First-principles data

- decomposition of SiH3CH3* to SiH2CH3* + H* over silicon-terminated NbSi2(10-12) with preadsorbed chlorine (9.1 atoms/nm²), cell cross-section 1.53 nm^2: optB88-vdW//rev-vdW-DF2 (remark: the same calculation in rev-vdW-DF2 missed its lab check on clean surfaces' barriers; the layer has a lower arrangement that the search missed; the surface itself rearranges; the layer rearranges into a higher form than its reference, and a lower one may exist; the search may have missed a lower arrangement of the layer; may include a further rebuilding of the surface; the barrier may be far too high, as the top wasn't joined to the reactant; getting through the layer probably has a higher barrier; no saddle, as the path falls straight to the products) apparent activation energy along the proposed path, relative to the reactant in the gas phase 0.27 eV
- formation of Al(C2H5)2* and C2H5* from Al(C2H5)3* on the Al/Ir-terminated (110) facet of IrAl already carrying 15.6 Ir adatoms per nm², cell cross-section 1.02 nm^2: RPBE//rev-vdW-DF2 (remark: no saddle, as the path falls straight to the products) apparent activation energy along the proposed path, relative to the reactant in the gas phase -1.38 eV
- reaction O2* → 2 O* on Ru(10-15) precovered with 2.2 tmm per nm², 1.35 nm² cell, tmm: trimethylenemethane: rev-vdW-DF2 (remark: this method missed its lab check on clean surfaces' barriers; counts from the reactant's rearranged layer; the search may have missed a lower arrangement of the layer; any barrier to entering the layer is left out; no saddle was found on the path) apparent activation energy along the proposed path, relative to the reactant in the gas phase -3.00 eV
- surface reaction SiH4* → SiH3* + H* over NiSi(111) (Ni/Si termination) at an iPr-amd coverage of 1.3 per nm², 1.54 nm² cell, iPr-amd: N,N'-diisopropylacetamidinate: rev-vdW-DF2 (remark: this method missed its lab check on clean surfaces' barriers; any barrier to entering the layer is left out; no saddle was found on the path) apparent activation energy along the proposed path, relative to the reactant in the gas phase -0.17 eV
- decomposition of Co(CO)3(NO)* to Co(CO)2(NO)* + CO* on I-covered Co/Si-terminated CoSi(100) at 4.3 I/nm², cell cross-section 1.17 nm^2: optB88-vdW//rev-vdW-DF2 (remark: the same calculation in rev-vdW-DF2 missed its lab check on clean surfaces' barriers; the barrier may be far too high, as the top wasn't joined to the reactant; any barrier to entering the layer is left out; no saddle, as the path falls straight to the products) apparent activation energy along the proposed path, relative to the reactant in the gas phase -1.11 eV
- elementary step SiH4* → SiH3* + H* at the Co/Si-terminated (110) surface of CoSi2: rev-vdW-DF2 (remark: this method missed its lab check; it probably has a faster way to split; no saddle, as the path falls straight to the products; a reactant or product has no intact minimum) apparent activation energy along the proposed path, relative to the reactant in the gas phase -0.18 eV
- reaction NiCp(NO)* → Ni(Cp)* + NO* on Ni-terminated δ-Ni2Si(100) (axes b < a < c) precovered with 4.8 I per nm², cell cross-section 1.05 nm^2: RPBE//rev-vdW-DF2 (remark: no saddle was found on the path) apparent activation energy along the proposed path, relative to the reactant in the gas phase 0.92 eV
- reaction SiH3N(CH3)2* → N(CH3)2* + SiH3* on Si-terminated C54-TiSi2(111) precovered with 3.7 N(CH3)2 per nm², cell cross-section 1.36 nm^2: r2SCAN+rVV10//rev-vdW-DF2 (remark: the same calculation in rev-vdW-DF2 missed its lab check on clean surfaces' barriers; the layer rearranges into a higher form than its reference, and a lower one may exist; the barrier may be far too high, as the top wasn't joined to the reactant; no saddle, as the path falls straight to the products) apparent activation energy along the proposed path, relative to the reactant in the gas phase 0.73 eV